Simulation summary

Q: What does DFT (PBEsol) give for the band of the bend of OH bonded to Si (the lower in wavenumber of 2 such; one mode per cell) at the reacting site after the step O-HfI3* + H2S → O-HfI2(SH)* + HI (earlier: HfI4 binds at O-H and loses I as HI) on α-cristobalite SiO2(101) with 4.9 single silanols per nm² (1.6 nm² cell) (remark: not checked against measurements; the product may have lower forms)?
A: The I$_{IR}$ per cell (E ⊥ surface) is 76 km/mol.